Computed values

DFT-PBEsol predicts that Ca4AsSeSCl (I-4m2) has a VRH shear modulus G of 32.80 GPa, a VRH Young's modulus of 80.29 GPa, a highest Gamma-point phonon wavenumber of the calculated cell of 225.8 1/cm, an energy relative to the composition-weighted average of Ca4AsS2Cl and Ca4AsSe2Cl in their I4/mmm forms of 1.364 meV/atom, a ν_H of 0.224 and a polycrystalline longitudinal sound velocity of 5.322 km/s.
MS2 predicts that ScSb3STe5 (R3m) has a calculated band-gap energy of 0.44 eV.